First-principles data

Formula & System & Method & Remark & ¹⁷O quadrupolar coupling constant C_Q [MHz] \\
\hline
amorphous InGaZnO$_4$ quenched at 270 K/ps & O atom (bonded to 1 In and 2 Ga at 1.82 to 2.15 Å), defect-free, quenched sample 8 & HSE06 on r2SCAN geometries & such values missed their lab check; a learned potential made the glass & 4.79 \\
amorphous In-Ga-Zn-O (In:Ga:Zn = 4:1:1) & O atom (bonded to 2 In and 1 Ga; 3.00 Å from the defect) at an O vacancy holding one H (charge +1; as H on metal; the missing O was bonded to 2 In and 1 Ga; nearest metals In at 2.0 Å, In at 2.2 Å, Ga at 2.9 Å, In at 3.3 Å and In at 3.9 Å) & LAK on r2SCAN geometries & such values missed their lab check; a learned potential made the glass; includes a lasting rearrangement of the glass & 4.43 \\
amorphous In-Ga-Zn-O (In:Ga:Zn = 3:1:2) & O atom (bonded to 2 In, 1 Ga and 1 Zn at 1.88 to 2.31 Å), defect-free, quenched sample 3 & LAK on r2SCAN geometries & such values missed their lab check; a learned potential made the glass & 2.87 \\
amorphous In-Ga-Zn oxide (In:Ga:Zn = 5:1:3) & O atom (bonded to 2 In and 2 Zn; 3.20 Å from the defect) at an O vacancy holding two H (charge 0; as two H on metals; the missing O was bonded to 3 In and 1 Zn; nearest metals In at 2.0 Å, In at 2.5 Å, Zn at 2.5 Å, In at 2.7 Å and In at 2.8 Å) & LAK on r2SCAN geometries & such values missed their lab check; a learned potential made the glass; includes a lasting rearrangement of the glass & 2.30 \\